Simulation summary

MnNi4Zn7 (space group P-1) by DFT-r2SCAN -> worst-axis resistivity scaling figure of merit ρ_0 × λ 18.2 ×10⁻¹⁶ Ω m²